Calculated properties

| formula | space group | case | method | remark | CBM effective mass [m₀] |
|---|---|---|---|---|---|
| bismuth tungstate | Aea2 | +2% (100) biaxial strain | DFT (PBEsol) | doubtful | 1.26 |
| FrK2AgAu2As2 | C2/m | - | DFT (PBEsol) | - | 0.18 |
| Cl5 Cs2 In1 | P4/mmm | - | HSE06 hybrid DFT | - | 0.62 |
| As1 Bi1 Cu1 K4 Li1 | Cm | - | r2SCAN meta-GGA | - | 0.22 |